Simulation summary

A neutral As antisite on the In site (next to 4 P) in In3P2As (space group I-4m2) (30-atom supercell) was studied in DFT-PBE, where its average outward movement of the atoms coordinating the defect site equals -0.029 angstrom and its maximum host-atom displacement Δr_max equals 0.029 angstrom.
Within EAM (force field), the (111) facet of Al-Ti compound Al2Ti (space group Fm-3m) (thickness t = 17.8 Å) is found to have a surface energy per unit area of 0.78 J m-2.